| Compound | Space group | System | Theory | Mean outward NN displacement Δr around the defect [Å] | Maximum host-atom displacement Δr_max [Å] |
|---|---|---|---|---|---|
| S3TeZn4 | R3m | neutral vacancy on the sulfur sublattice (site 1 of 3), 32-atom host supercell | DFT (r2SCAN) | -0.194 | 0.779 |
| AlAsGaP | P3m1 | neutral aluminum-on-phosphorus antisite, 36-atom host supercell | DFT (r2SCAN) | 0.135 | 0.161 |
| Mg2Pt3Zr | P4/mmm | neutral vacancy on the platinum sublattice (next to 4 Mg, 4 Pt and 4 Zr), 24-atom host supercell | DFT (r2SCAN) | -0.010 | 0.106 |
| AsBi2La6Te3 | P-1 | neutral vacancy on the tellurium sublattice (site 1 of 2), 36-atom host supercell | DFT (r2SCAN) | 0.020 | 0.053 |